First-principles data

bare molybdenum(110), inhibitor layer of hexanethiol (bound by HexSH → C6H13* + S* + ½ H2), 1.54 nm² slab cell, inhibitor loading 0.7 molecules/nm² / r2SCAN+rVV10 (remark: the first product reacted further; this form may be reached only by further steps) / mean length of the C-Mo bonds to the surface 2.43 Å / mean Bader charge of a molecule's largest adsorbed fragment -0.56 e / change in the cell's dipole moment from the uninhibited surface (positive if its positive end points outward) 0.53 e Å